First-principles data

According to DFT-r2SCAN, the (001) AuCuSeS3 surface [P2_1/m] (22.9 Å film) has a surface formation energy of 0.25 J/m2.
At the DFT-r2SCAN level, the (101) surface of Mg4Pd5Bi [P4/mmm] (9.5 Å film) shows a surface formation energy of 1.31 J/m2.
According to DFT-PBEsol, the (010) ordered Cd0.5Hg0.5Se surface [Cm] (6.5 Å film) has a surface formation energy of 0.29 J/m2.
According to DFT-r2SCAN, the (100) Hf2CuIn surface [I4/mmm] (4.4 Å film) has a surface formation energy of 1.66 J/m2.
At the PBEsol+D3(BJ) level, a (110)-oriented surface of aluminium arsenide (AlAs) (8.0 Å film) (remark: doubtful: it includes the strain energy of another functional's geometry) shows a surface formation energy of 1.06 J/m2.
At the N12 level, the (100) surface of Zr2Al3 [Fdd2] (4.8 Å film) (remark: doubtful: it includes the strain energy of another functional's geometry) shows a surface formation energy of 2.03 J/m2.
At the DFT-r2SCAN level, the (10-10) surface of Mg2RuGa [P63/mmc] (11.2 Å film) shows a surface formation energy of 1.60 J/m2.
According to r²SCAN+rVV10, the (010) ordered Hg0.5Zn0.5Se surface [Cm] (6.2 Å film) (remark: doubtful: it includes the strain energy of another functional's geometry) has a surface formation energy of 0.43 J/m2.
According to r²SCAN+SOC, the (010) Au4InSn2 surface [Pbam] (15.6 Å film) (remark: doubtful: it includes the strain energy of another functional's geometry) has a surface formation energy of 0.65 J/m2.
According to HISS, the (010) RhNi3Si2 surface [Pmc2_1] (20.7 Å film) (remark: doubtful: it includes the strain energy of another functional's geometry) has a surface formation energy of 2.40 J/m2.
According to MEAM (force field), the (100) V2Ni3 surface [Cmcm] (12.6 Å film) has a surface formation energy of 2.37 J/m2.
At the PET-OMAD-S (machine-learned potential) level, the (110) La2IrPd surface [Fm-3m] (5.0 Å film) shows a surface formation energy of 0.73 J/m2.